Simulation summary

Task: estimate the r2SCAN result for Ga2In3Ni4 (C2/m).
Answer: Ni–Ga nearest-neighbor distance 2.33 Å and Ni–In nearest-neighbor distance 2.58 Å

Task: estimate the r2SCAN result for FeSc3B7 (Cmcm).
Answer: B–B nearest-neighbor distance 1.71 Å, Fe–B nearest-neighbor distance 2.18 Å and Sc–B nearest-neighbor distance 2.47 Å

Q: What does r2SCAN give for Y3FeNi8 (R-3m)?
A: The Ni–Ni nearest-neighbor distance is 2.45 Å, the Fe–Ni nearest-neighbor distance is 2.47 Å and the Y–Ni nearest-neighbor distance is 2.83 Å.

Q: What does r2SCAN give for ScPt2In2 (Pmmn)?
A: The Pt–In nearest-neighbor distance is 2.74 Å and the Sc–Pt nearest-neighbor distance is 2.75 Å.

Task: estimate the r2SCAN+U result for FeCo4La2Sr3O15 (P1).
Answer: Co–O nearest-neighbor distance 1.81 Å, Fe–O nearest-neighbor distance 1.92 Å, La–O nearest-neighbor distance 2.55 Å and Sr–O nearest-neighbor distance 2.57 Å

Task: estimate the r2SCAN result for Al3Zn5 (Cmmm).
Answer: Zn–Al nearest-neighbor distance 2.75 Å

Task: estimate the r2SCAN+rVV10 result for N4H18Te2O10F6S2 (P1).
Answer: H–O nearest-neighbor distance 0.99 Å, N–H nearest-neighbor distance 1.02 Å, S–O nearest-neighbor distance 1.46 Å, H–F nearest-neighbor distance 1.89 Å, Te–F nearest-neighbor distance 1.90 Å and Te–O nearest-neighbor distance 1.90 Å

Q: What does r2SCAN give for Ni2RbS3 (R-3m)?
A: The Ni–S nearest-neighbor distance is 2.19 Å and the Rb–Ni nearest-neighbor distance is 3.40 Å.

Task: estimate the r2SCAN result for Ni2MnCr (I-4m2).
Answer: Cr–Ni nearest-neighbor distance 2.56 Å and Mn–Ni nearest-neighbor distance 2.56 Å

Q: What does r2SCAN give for Ga4AuY (Cmcm)?
A: The Au–Ga nearest-neighbor distance is 2.55 Å, the Ga–Ga nearest-neighbor distance is 2.72 Å and the Y–Ga nearest-neighbor distance is 2.82 Å.

Task: estimate the r2SCAN+rVV10 result for Al(OH)2I·2H2O (C2/c).
Answer: O–H nearest-neighbor distance 0.96 Å, Al–O nearest-neighbor distance 1.85 Å and H–I nearest-neighbor distance 2.49 Å

Q: What does r2SCAN give for RhAl2La3O9 (P-3m1)?
A: The Al–O nearest-neighbor distance is 1.88 Å, the Rh–O nearest-neighbor distance is 2.00 Å and the La–O nearest-neighbor distance is 2.70 Å.

Task: estimate the r2SCAN+rVV10 result for CdCs2I3Br (Immm).
Answer: Cd–Br nearest-neighbor distance 2.81 Å, Cd–I nearest-neighbor distance 2.93 Å and Cs–I nearest-neighbor distance 3.81 Å

Task: estimate the r2SCAN+U+rVV10 result for Cu2K3Br2Cl5 (I4/mmm).
Answer: Cu–Cl nearest-neighbor distance 2.37 Å, Cu–Br nearest-neighbor distance 2.49 Å and K–Cl nearest-neighbor distance 3.19 Å

Q: What does r2SCAN give for Zn3Mg3As4 (Cm)?
A: The Zn–As nearest-neighbor distance is 2.40 Å and the Mg–As nearest-neighbor distance is 2.52 Å.

Q: What does r2SCAN give for SmLi2SbS4 (P2/m)?
A: The Li–S nearest-neighbor distance is 2.73 Å, the Sb–S nearest-neighbor distance is 2.74 Å and the Sm–S nearest-neighbor distance is 2.78 Å.